First-principles data

Calculations on substitutional Mg on the Ga site complexed with substitutional Fe on the Ga site in β-Ga2O3 (#12) (charge 0, spin 2, on the Ga site with 6 O at a mean 2.00 Å and the Ga site with 6 O at a mean 2.00 Å, about C1 symmetry, nucleus: Ga with 6 O at 1.92 to 2.11 Å, 3.06 Å from the atom with the most spin) with HSE (remark: the isotropic part lacks core polarization) yield a gallium-69 contact hyperfine constant of 8.90 MHz and an anisotropic part (A∥ − a_iso)/2 of the ⁶⁹Ga hyperfine interaction of 0.89 MHz.
Calculations on Fe on Ga's site next to interstitial Be in wurtzite GaN (P63mc) (charge +2, spin 5/2, about Cs symmetry, nucleus: Ga with 4 N at 1.94 to 1.96 Å, 3.22 Å from the atom with the most spin, mean of 2 alike) with r2SCAN on HSE06 geometries (remark: the isotropic part lacks core polarization; in a test radical the isotropic part was over 25% off the all-electron value) yield a gallium-69 contact hyperfine constant of 5.75 MHz and an anisotropic part (A∥ − a_iso)/2 of the ⁶⁹Ga hyperfine interaction of 1.14 MHz.
Calculations on substitutional Tc on the Ga site in InGaZnO4 (#10) (Ga and Zn ordered in rows, charge 0, spin 2, about Cs symmetry, nucleus: Ga with 5 O at 1.91 to 2.02 Å, 3.15 Å from the atom with the most spin) with DD-PBE0 on HSE06 geometries (remark: the isotropic part lacks core polarization) yield a gallium-69 contact hyperfine constant of 23.8 MHz and an anisotropic part (A∥ − a_iso)/2 of the ⁶⁹Ga hyperfine interaction of 0.93 MHz.
Calculations on an O-site vacancy complexed with substitutional Ga on the Ti site in rutile TiO2 (#136) (charge 0, spin 1/2, about C1 symmetry, nucleus: Ga with 5 O at 1.83 to 1.95 Å, part of the defect, 7.3 Å from the atom with the most spin) with r2SCAN on HSE06 geometries (remark: the defect's images may have set the spin's place; the isotropic part lacks core polarization; in a test radical the isotropic part was over 25% off the all-electron value) yield a gallium-69 contact hyperfine constant of 1.45 MHz and an anisotropic part (A∥ − a_iso)/2 of the ⁶⁹Ga hyperfine interaction of -0.06 MHz.
With HSE, we obtain for Ga on Zr's site next to N on O's site in monoclinic ZrO2 (P21/c) (charge +1, spin 1/2, on the O site with 3 Zr at a mean 2.09 Å, about C1 symmetry, nucleus: Ga with 4 O at 1.85 to 2.17 Å and 1 N at 1.93 Å, part of the defect, 1.93 Å from the atom with the most spin) (remark: this charge is never the stable one; the isotropic part lacks core polarization) a gallium-69 contact hyperfine constant of -114 MHz and an anisotropic part (A∥ − a_iso)/2 of the ⁶⁹Ga hyperfine interaction of 2.33 MHz.
With r2SCAN on HSE06 geometries, we obtain for C on Al's site next to Ga on Al's site in α-Al2O3 (R-3c) (charge 0, spin 1/2, about C1 symmetry, nucleus: Ga with 6 O at 1.79 to 2.23 Å, part of the defect, 3.18 Å from the atom with the most spin) (remark: this charge is never the stable one; the isotropic part lacks core polarization; in a test radical the isotropic part was over 25% off the all-electron value) a gallium-69 contact hyperfine constant of 80.2 MHz and an anisotropic part (A∥ − a_iso)/2 of the ⁶⁹Ga hyperfine interaction of 3.43 MHz.
Calculations on substitutional Si on the As site complexed with a Ga-on-As antisite in GaAs (charge 0, spin 1/2, about C1 symmetry, nucleus: Ga with 3 As at 2.42 to 2.49 Å and 1 Ga at 2.50 Å, 2.5 Å from the atom with the most spin) with PBEsol on HSE06 geometries (remark: sensitive to the k-mesh; the isotropic part lacks core polarization) yield a gallium-69 contact hyperfine constant of 151 MHz and an anisotropic part (A∥ − a_iso)/2 of the ⁶⁹Ga hyperfine interaction of 23.2 MHz.
With r2SCAN on HSE06 geometries, we obtain for Ga on Ge's site in rutile GeO2 (P42/mnm) (charge 0, spin 1/2, about Cs symmetry, nucleus: Ga with 6 O at 1.88 to 2.06 Å, part of the defect, 2.06 Å from the atom with the most spin) (remark: the isotropic part lacks core polarization; in a test radical the isotropic part was over 25% off the all-electron value) a gallium-69 contact hyperfine constant of -34.3 MHz and an anisotropic part (A∥ − a_iso)/2 of the ⁶⁹Ga hyperfine interaction of -0.57 MHz.
Calculations on substitutional La on the Zr site complexed with substitutional Ga on the Hf site in ordered Hf0.5Zr0.5O2 (#7) (polar orthorhombic phase, Hf and Zr in alternate (001) planes, charge -1, spin 1/2, about C1 symmetry, nucleus: Ga with 5 O at 1.89 to 2.10 Å, part of the defect, 2.69 Å from the atom with the most spin) with PBEsol on HSE06 geometries (remark: this charge is never the stable one; the isotropic part lacks core polarization) yield a gallium-69 contact hyperfine constant of -24.4 MHz and an anisotropic part (A∥ − a_iso)/2 of the ⁶⁹Ga hyperfine interaction of 0.68 MHz.
With HSE, we obtain for substitutional Cd on the Ga site complexed with substitutional Cd on the Ga site in GaP (charge -1, spin 1/2, about C2v symmetry, nucleus: Ga with 4 P at 2.33 to 2.37 Å, 4.48 Å from the atom with the most spin, mean of 4 alike) (remark: the isotropic part lacks core polarization) a gallium-69 contact hyperfine constant of -20.7 MHz and an anisotropic part (A∥ − a_iso)/2 of the ⁶⁹Ga hyperfine interaction of -0.54 MHz.